We ran HSE06 hybrid DFT on AlFeLa3S7 [P63] and found that its calculated band gap Eg is 2.64 eV.

We ran r2SCAN+rVV10 on Rb3As [P63/mmc] and found that its average net Bader charge per Rb atom is 0.66 e and its average net Bader charge per As atom is -1.99 e.

We ran r2SCAN meta-GGA on Ti4VN5 [C2/m] and found that its plasma frequency is 3.06 eV, its Fermi velocity vF (rms) is 3.16 ×10⁵ m/s, its ρ0 × λ is 18.1 ×10⁻¹⁶ Ω m², its lowest plasma frequency ωp is 2.68 eV, its highest plasma frequency ωp in any direction is 3.41 eV and its ρ0λ along the best axis is 15.2 ×10⁻¹⁶ Ω m².

When Ca3Pt2Ag [P4/mmm] is calculated with r2SCAN meta-GGA, the occupation n_5d per Pt atom is 9.5, the Pt 5d-band center vs. EF (occupied states) is -2.83 eV, the occupation n_4d per Ag atom is 9.9 and the Ag 4d-band center vs. EF (occupied states) is -5.08 eV.

We ran r2SCAN+U on BiFe6O26P6 [Pm] and found that its E_form is -2.08 eV atom⁻¹.

When ScNiGa [C2/m] is calculated with r2SCAN meta-GGA, the reflectivity (450 nm) is 49 %, the reflectivity (550 nm) is 53 %, the reflectivity (633 nm) is 56 % and the reflectivity (650 nm) is 56 %.

We ran HSE06 hybrid DFT on Hg2Ag2Te3O12 [P21/c] and found that its calculated min. direct gap is 1.60 eV, its calculated electronic band gap Eg with SOC included is 1.55 eV and its calculated min. direct gap (incl. SOC) is 1.55 eV.

When RuCo3Hf2 [P63/mmc] is calculated with r2SCAN meta-GGA, the average net Bader charge per Hf atom is 1.48 e, the average net Bader charge per Co atom is -0.55 e and the average net Bader charge per Ru atom is -1.31 e.

When LiTaF6 [Fm-3m] is calculated with r2SCAN meta-GGA, the avg. Bader vol. (Li) is 3.0 Å^3, the avg. Bader vol. (Ta) is 8.6 Å^3 and the avg. Bader vol. (F) is 16.1 Å^3.

We ran r2SCAN meta-GGA on Ti4GaSn [C2/m] and found that its occupation n_3d per Ti atom is 2.9, its Ti 3d-band center vs. EF (occupied states) is -1.26 eV, its occupation n_4s per Ga atom is 1.2, its Ga 4s-band center vs. EF (occupied states) is -6.74 eV, its occupation n_4p per Ga atom is 2.6 and its Ga 4p-band center vs. EF (occupied states) is -2.68 eV.

We ran r2SCAN meta-GGA on SrLi2GeSe4 [I-42m] and found that its energy above hull (E_hull) is 0.0 meV/atom, its E_coh per atom is 3.67 eV atom⁻¹ and its calculated density is 4.19 g cm⁻³.

We ran r2SCAN shifted to the HSE06 gap on ReThKN4 [P21/m] and found that its zero-frequency electronic refractive index is 2.19, its ion-clamped dielectric constant is 4.79, its index of refraction at 589 nm is 2.30, its Δn(λ → ∞) is 0.317, its birefringence (λ = 589 nm) is 0.387 and its νd is 14.

When V6W5Mn [Immm] is calculated with r2SCAN meta-GGA, the Fermi-level density of states is 0.60 per eV per atom.

We ran r2SCAN meta-GGA on AlPdAu2 [Cmcm] and found that its average net Bader charge per Au atom is -0.76 e, its average net Bader charge per Pd atom is -0.49 e and its average net Bader charge per Al atom is 2.01 e.

We ran r2SCAN meta-GGA on Co3ZrSi2 [C2/m] and found that its E_form is -0.59 eV atom⁻¹.

When UCdPb2O6 [P21/c] is calculated with r2SCAN meta-GGA, the bulk modulus is 62 GPa.

We ran r2SCAN+rVV10 on Cd2CuRb3Cl9 [P-3m1] and found that its E_form is -1.66 eV atom⁻¹.

We ran r2SCAN meta-GGA on iridium-193 Mössbauer spectra of Ir6Hf2B [Fm-3m] and found that its δIS (Ir, rel. to Ir metal) is 0.13 mm/s.

We ran r2SCAN meta-GGA on Ag2Mg15Ba2 [R-3m] and found that its CIELAB lightness L* is 90, its a* value is 0.00, its CIELAB yellow-blue coordinate b* is 2 and its chroma in the CIE L*a*b* colour space is 2.

When Y6CN2S3 [C2/m] is calculated with r2SCAN meta-GGA, the elastic tensor component C11 is 226 GPa, the elastic tensor component C12 is 67.6 GPa, the elastic tensor component C13 is 71.0 GPa, the elastic tensor component C22 is 227 GPa, the elastic tensor component C23 is 71.6 GPa and the elastic tensor component C33 is 216 GPa.

We ran r2SCAN+rVV10 on PbCs2As2S6 [P-3m1] and found that its volume is 29.4 Å³ per atom.

We ran r2SCAN meta-GGA on Sc3P2Se [P-3m1] and found that its visible transmittance T_vis at a film thickness of 10 nm is 47 %, its hyperbolic bandwidth is 0.23 eV and its mean imaginary part of the interband dielectric function from 800 to 2500 nm is 9.8.

We ran r2SCAN meta-GGA on In2Au2La [I4/mmm] and found that its elastic tensor component C11 is 109 GPa, its elastic tensor component C12 is 70.0 GPa, its elastic tensor component C13 is 79.0 GPa, its elastic tensor component C33 is 122 GPa, its elastic tensor component C44 is 29.5 GPa and its elastic tensor component C66 is 30.4 GPa.

When ZrCuSr2Se5 [Cmc21] is calculated with r2SCAN+rVV10, the E_form is -1.60 eV atom⁻¹.